Simulation summary

[r2SCAN] UOS (P4/nmm), Br substituting for S, 1 in 8: substitution energy = 0.43 eV
[r2SCAN] indium gallium aluminum arsenide (InGa₂AlAs₄) (No. 12), V(In)⁰, 32-atom supercell, referenced to the pure elements (remark: doubtful: it includes the strain energy of another functional's geometry): ΔEf = 0.88 eV
[MACE-MPA-0 (machine-learned potential)] TlNO₂ (No. 152): mean atomic volume = 18.0 Å3/atom
[WC] NaLi₅Te₂F₂ (No. 139): electron band mass = 0.46 m₀
[LDA] IrPdZnSn (I-4m2), neutral Sn vacancy, 32-atom cell, from the pure elements (remark: doubtful: it includes the strain energy of another functional's geometry): ΔEf = 2.30 eV
[PBEsol] BaSrCaLaTe₄ (No. 10): mean atomic volume = 34.9 Å3/atom
[PBEsol] tantalum carbide (Ta₃C₂) (No. 166), (112̄0) surface, film thickness 9.4 Å: calculated electronic band gap = 0.00 eV
[r²SCAN+SOC] molybdenum arsenide (MoAs) (No. 156), Bi(As), 1 out of 18: density of electronic states g(E) within roughly 0.4 eV on either side of the Fermi level = 0.464 states/eV per atom
[LDA] AlHfNbO6 (P42nm): directionally averaged hole effective mass (harmonic mean) = 1.917 m₀
[MACE-MPA-0 (machine-learned potential)] intermetallic TiMnRh₂ (No. 123), Rh(Mn)⁰, 32-atom supercell, referenced to the pure elements: ΔEf = 0.87 eV
[r²SCAN+SOC] intermetallic Pt₂CuAl (No. 123), Li(Al), 12.5% Li doping: density of electronic states g(E) within roughly 0.4 eV on either side of the Fermi level = 0.260 states/eV per atom
[HSE12s] mercury bismuth arsenide (HgBiAs), (112̄0) slab, ≈8-Å-thick layer (remark: doubtful: this k-mesh is coarse for a metal): conduction band minimum below the vacuum level = 3.75 eV
[r2SCAN] La4GePTe2 (P2/m), Se substituting for P, 1 in 4: substitution energy = -0.89 eV
[HSE03] intermetallic Mo₂RuCu (No. 99), Pb(Mo) (next to 2 Cu, 8 Mo and 4 Ru), 1 out of 16: density of electronic states g(E) within roughly 0.4 eV on either side of the Fermi level = 0.721 states/eV per atom
[GAM] M'-GdTaO₄, Ti(Ta), 12.5% Ti doping: cell spin magnetic moment = 55.07 μB, maximum site-projected spin moment = 6.765 μB
[r²SCAN+SOC] intermetallic SrMg₂In₆ (100) surface (No. 71), film thickness 4.4 Å: WF = 3.47 eV
[PBEsol] intermetallic LaSn (No. 63): mean atomic volume = 30.9 Å3/atom
[rSCAN] Pb₃Sn₂Se₂Te₃ (No. 12) (remark: doubtful: it includes the strain energy of another functional's geometry): formation energy per atom = -0.47 eV atom⁻¹
[PET-OMat-S (machine-learned potential)] intermetallic Mg₄La₃Ag₄ (No. 71): Hill-averaged shear modulus GH = 12.45 GPa, polycrystalline Young's modulus (Hill) = 34.33 GPa, νH = 0.379, longitudinal wave velocity of the polycrystalline aggregate = 3.367 km/s, polycrystalline shear wave velocity = 1.486 km/s, Debye temperature from elastic constants = 170.1 K
[r²SCAN+SOC] intermetallic La₃Au₄Sn₂ (010) surface (No. 12), film thickness 7.0 Å: WF = 3.71 eV
[r2SCAN] intermetallic YUBi₂ (No. 123): density of electronic states g(E) within roughly 0.4 eV on either side of the Fermi level = 0.706 states/eV per atom, degree of spin polarisation around EF = 84.11 %, maximum site-projected spin moment = 2.718 μB
[SevenNet-l3i5 (machine-learned potential)] intermetallic La₆ZnIn (100) surface (No. 139), film thickness 13.2 Å: specific surface energy = 0.40 J/m^2
[PBEsol] rock-salt AgF: density of electronic states g(E) within roughly 0.4 eV on either side of the Fermi level = 0.663 states/eV per atom
[optB86b-vdW] uranium silicide (USi₂) (No. 141), (100) surface, film thickness 7.7 Å (remark: doubtful: it includes the strain energy of another functional's geometry): specific surface energy = 2.02 J/m^2